* one N atom replacing one O atom in a-InGaZnO$_4$ at a reduced density of 4.75 g/cm³, O site, originally CN = 3 with r(O–In) = 2.11, 2.14, 2.26 Å: HSE06 (relaxed in HSE06) (remark: a learned potential made the glass; not checked against measurements, and a related check on crystals missed; one site in one model) ΔE$_{rxn}$ of O vacancy filling (½N$_2$ reference, charge 0 → -1, E$_F$ = E$_C$, negative when favored) 0.89 eV, ΔE$_{rxn}$ of O vacancy filling (½N$_2$ reference, charge +2 → -1, E$_F$ = E$_C$, negative when favored) -0.24 eV
* N_O in amorphous In-Ga-Zn-O (In:Ga:Zn = 1:1:4), on a threefold-coordinated O site with Ga (1.85, 1.85 Å) and Zn (1.92 Å) neighbors in the pristine host: HSE06 (relaxed in HSE06) (remark: a learned potential made the glass; not checked against measurements, and a related check on crystals missed; one site in one model) ΔE$_{rxn}$ of O vacancy filling (½N$_2$ reference, charge 0 → -1, E$_F$ = E$_C$, negative when favored) -0.47 eV, ΔE$_{rxn}$ of O vacancy filling (½N$_2$ reference, charge +2 → -1, E$_F$ = E$_C$, negative when favored) -0.80 eV
* nitrogen incorporated in place of oxygen in an amorphous In-Zn-O network (In-to-Zn ratio of 1 to 3), at an O site with original Zn–O bond lengths of 1.96, 1.96, 2.00 and 2.05 Å: HSE06 hybrid DFT (remark: a learned potential made the glass; not checked against measurements, and a related check on crystals missed; one site in one model) ΔE$_{rxn}$ of O vacancy filling (½N$_2$ reference, charge 0 → -1, E$_F$ = E$_C$, negative when favored) 0.02 eV, ΔE$_{rxn}$ of O vacancy filling (½N$_2$ reference, charge +2 → -1, E$_F$ = E$_C$, negative when favored) 0.01 eV
* nitrogen incorporated in place of oxygen in an amorphous In-Zn-O network (In-to-Zn ratio of 1 to 1), O site, original bond lengths Zn–O 1.95 Å, In–O 2.07 Å, Zn–O 2.08 Å, In–O 2.14 Å: HSE06 hybrid DFT (remark: a learned potential made the glass; not checked against measurements, and a related check on crystals missed; one site in one model) ΔE$_{rxn}$ of O vacancy filling (½N$_2$ reference, charge 0 → -1, E$_F$ = E$_C$, negative when favored) 0.76 eV, ΔE$_{rxn}$ of O vacancy filling (½N$_2$ reference, charge +2 → -1, E$_F$ = E$_C$, negative when favored) 0.63 eV
* fluorine incorporated in place of oxygen in an amorphous Ga-Zn-O network (Ga-to-Zn ratio of 1 to 5), per-site values, averaged: HSE06 (relaxed in HSE06) (remark: a learned potential made the glass; not checked against measurements) ΔE$_{rxn}$ of O vacancy filling (½F$_2$ reference, charge 0 → +1, E$_F$ = E$_C$, negative when favored) -3.90 eV, ΔE$_{rxn}$ of O vacancy filling (½F$_2$ reference, charge +2 → +1, E$_F$ = E$_C$, negative when favored) -4.81 eV
* chlorine incorporated in place of oxygen in an amorphous Ga-Zn-O network (Ga-to-Zn ratio of 1 to 1), on a threefold-coordinated O site with Ga (1.84, 1.89 Å) and Zn (1.91 Å) neighbors in the pristine host: HISS (remark: a learned potential made the glass; not checked against measurements; one site in one model) ΔE$_{rxn}$ of O vacancy filling (½Cl$_2$ reference, charge 0 → +1, E$_F$ = E$_C$, negative when favored) -1.12 eV, ΔE$_{rxn}$ of O vacancy filling (½Cl$_2$ reference, charge +2 → +1, E$_F$ = E$_C$, negative when favored) -3.20 eV
* N_O in amorphous In-Ga-Zn-O (In:Ga:Zn = 2:1:1), on a fourfold-coordinated O site with Zn (1.91, 1.95 Å) and In (2.18, 2.28 Å) neighbors in the defect-free host: HSE06 hybrid DFT (remark: a learned potential made the glass; not checked against measurements, and a related check on crystals missed; one site in one model) ΔE$_{rxn}$ of O vacancy filling (½N$_2$ reference, charge 0 → -1, E$_F$ = E$_C$, negative when favored) 0.21 eV, ΔE$_{rxn}$ of O vacancy filling (½N$_2$ reference, charge +2 → -1, E$_F$ = E$_C$, negative when favored) 0.43 eV
* N_O in amorphous In-Ga-Zn-O (In:Ga:Zn = 2:3:1), on the O site with neighbors Ga (1.88 Å), Ga (2.02 Å), Zn (2.12 Å) and In (2.22 Å) in the pristine host: DD-PBE0 (remark: a learned potential made the glass; not checked against measurements, and a related check on crystals missed; one site in one model) ΔE$_{rxn}$ of O vacancy filling (½N$_2$ reference, charge 0 → -1, E$_F$ = E$_C$, negative when favored) -1.02 eV, ΔE$_{rxn}$ of O vacancy filling (½N$_2$ reference, charge +2 → -1, E$_F$ = E$_C$, negative when favored) -1.37 eV
* fluorine incorporated in place of oxygen in an amorphous In-Zn-O network (In-to-Zn ratio of 2 to 1), at an O site with original In–O bond lengths of 2.07, 2.15, 2.23 and 2.52 Å: r2SCAN meta-GGA (remark: a learned potential made the glass; not checked against measurements; one site in one model) ΔE$_{rxn}$ of O vacancy filling (½F$_2$ reference, charge 0 → +1, E$_F$ = E$_C$, negative when favored) -4.70 eV, ΔE$_{rxn}$ of O vacancy filling (½F$_2$ reference, charge +2 → +1, E$_F$ = E$_C$, negative when favored) -4.60 eV
* O-site N dopant in a-Ga$_2$O$_3$, O site, originally CN = 3 with r(O–Ga) = 1.85, 1.85, 1.96 Å: HSE06 hybrid DFT (remark: a learned potential made the glass; not checked against measurements, and a related check on crystals missed; one site in one model) ΔE$_{rxn}$ of O vacancy filling (½N$_2$ reference, charge 0 → -1, E$_F$ = E$_C$, negative when favored) 0.17 eV, ΔE$_{rxn}$ of O vacancy filling (½N$_2$ reference, charge +2 → -1, E$_F$ = E$_C$, negative when favored) -1.17 eV
* N_O in amorphous In-Ga-Zn-O (In:Ga:Zn = 1:4:1), on the O site with neighbors Zn (1.96 Å), Zn (1.98 Å), Ga (2.02 Å) and In (2.17 Å) in the pristine host: HSE06 (relaxed in HSE06) (remark: a learned potential made the glass; not checked against measurements, and a related check on crystals missed; one site in one model) ΔE$_{rxn}$ of O vacancy filling (½N$_2$ reference, charge 0 → -1, E$_F$ = E$_C$, negative when favored) -0.29 eV, ΔE$_{rxn}$ of O vacancy filling (½N$_2$ reference, charge +2 → -1, E$_F$ = E$_C$, negative when favored) -0.70 eV
* nitrogen incorporated in place of oxygen in an amorphous In-Ga-O network (In-to-Ga ratio of 3 to 1), O site, originally CN = 3 with r(O–In) = 2.06, 2.07, 2.10 Å: HSE06 (relaxed in HSE06) (remark: a learned potential made the glass; not checked against measurements, and a related check on crystals missed; one site in one model) ΔE$_{rxn}$ of O vacancy filling (½N$_2$ reference, charge +2 → -1, E$_F$ = E$_C$, negative when favored) 2.31 eV
* chlorine incorporated in place of oxygen in an amorphous In-Ga-O network (In-to-Ga ratio of 1 to 1), on a fourfold-coordinated O site with Ga (1.98, 2.04 Å) and In (2.16, 2.54 Å) neighbors in the defect-free host: r2SCAN meta-GGA (remark: a learned potential made the glass; not checked against measurements; one site in one model) ΔE$_{rxn}$ of O vacancy filling (½Cl$_2$ reference, charge 0 → +1, E$_F$ = E$_C$, negative when favored) -2.67 eV, ΔE$_{rxn}$ of O vacancy filling (½Cl$_2$ reference, charge +2 → +1, E$_F$ = E$_C$, negative when favored) -2.56 eV
* F_O in amorphous In-Ga-Zn-O (In:Ga:Zn = 1:1:2), on the oxygen site formerly bound to gallium at 1.92 Å, zinc at 1.94 and 2.03 Å and indium at 2.20 Å: HSE06 (relaxed in HSE06) (remark: a learned potential made the glass; not checked against measurements; one site in one model) ΔE$_{rxn}$ of O vacancy filling (½F$_2$ reference, charge 0 → +1, E$_F$ = E$_C$, negative when favored) -4.42 eV, ΔE$_{rxn}$ of O vacancy filling (½F$_2$ reference, charge +2 → +1, E$_F$ = E$_C$, negative when favored) -4.46 eV
* Cl on O's site in amorphous In-Ga-Zn oxide (In:Ga:Zn = 1:3:6), at an O site originally bonded to Zn at 1.93 Å, Zn at 1.98 Å, Zn at 2.00 Å, Zn at 2.11 Å: HSE06 hybrid DFT (remark: a learned potential made the glass; not checked against measurements; one site in one model) ΔE$_{rxn}$ of O vacancy filling (½Cl$_2$ reference, charge 0 → +1, E$_F$ = E$_C$, negative when favored) -2.33 eV, ΔE$_{rxn}$ of O vacancy filling (½Cl$_2$ reference, charge +2 → +1, E$_F$ = E$_C$, negative when favored) -3.48 eV
* F_O in amorphous In-Ga-Zn-O (In:Ga:Zn = 1:3:2), oxygen position formerly bound to gallium (1.84 Å), zinc (1.88 Å) and indium (2.22 Å): HSE06 (relaxed in HSE06) (remark: a learned potential made the glass; not checked against measurements; one site in one model) ΔE$_{rxn}$ of O vacancy filling (½F$_2$ reference, charge 0 → +1, E$_F$ = E$_C$, negative when favored) -4.08 eV, ΔE$_{rxn}$ of O vacancy filling (½F$_2$ reference, charge +2 → +1, E$_F$ = E$_C$, negative when favored) -5.01 eV
* F_O in amorphous In-Ga-Zn-O (In:Ga:Zn = 10:1:1), O site, originally CN = 3 with r(O–In) = 2.01, 2.12, 2.14 Å: DD-PBE0 (remark: a learned potential made the glass; not checked against measurements; one site in one model) ΔE$_{rxn}$ of O vacancy filling (½F$_2$ reference, charge 0 → +1, E$_F$ = E$_C$, negative when favored) -3.74 eV, ΔE$_{rxn}$ of O vacancy filling (½F$_2$ reference, charge +2 → +1, E$_F$ = E$_C$, negative when favored) -4.63 eV
* fluorine incorporated in place of oxygen in an amorphous In-Ga-O network (In-to-Ga ratio of 1 to 2), O site originally coordinated by Ga (1.83 Å) and two In (2.06 and 2.15 Å): r2SCAN meta-GGA (remark: a learned potential made the glass; not checked against measurements; one site in one model) ΔE$_{rxn}$ of O vacancy filling (½F$_2$ reference, charge 0 → +1, E$_F$ = E$_C$, negative when favored) -3.89 eV, ΔE$_{rxn}$ of O vacancy filling (½F$_2$ reference, charge +2 → +1, E$_F$ = E$_C$, negative when favored) -3.78 eV
* F_O in amorphous In-Ga-Zn-O (In:Ga:Zn = 3:1:1), O site originally coordinated by Zn (1.91 Å) and two In (2.02 and 2.03 Å): HSE06 hybrid DFT (remark: a learned potential made the glass; not checked against measurements; one site in one model) ΔE$_{rxn}$ of O vacancy filling (½F$_2$ reference, charge 0 → +1, E$_F$ = E$_C$, negative when favored) -3.78 eV
* F_O in amorphous In-Ga-Zn-O (In:Ga:Zn = 4:1:1), O site, originally CN = 3 with r(O–In) = 2.08, 2.12, 2.13 Å: HSE06 hybrid DFT (remark: a learned potential made the glass; not checked against measurements; one site in one model) ΔE$_{rxn}$ of O vacancy filling (½F$_2$ reference, charge 0 → +1, E$_F$ = E$_C$, negative when favored) -4.66 eV, ΔE$_{rxn}$ of O vacancy filling (½F$_2$ reference, charge +2 → +1, E$_F$ = E$_C$, negative when favored) -4.24 eV